Computed values

α-cristobalite SiO2(101) with a single-silanol surface concentration of 4.9 × 10¹⁴ cm⁻², reaction O-AlMe2* + tBuOH → O-AlMe(OtBu)* + CH4 (co-reactant's ligand exchange; following O-H* + AlMe3 → O-AlMe2* + CH4; the grafted Al is bonded to one O and one OH of the surface), A_cell = 1.63 nm² by HSE06-D3(BJ)//r²SCAN+rVV10 with a CCSD(T) cluster correction (remark: not checked against measurements) -> reactant adsorption energy (negative if bound) -1.10 eV, energy of reaction ΔEr (reactants and products both separated) -1.18 eV, reaction energy ΔEr before product desorption, referenced to the separated reactants -1.45 eV, volatile by-product desorption energy 0.27 eV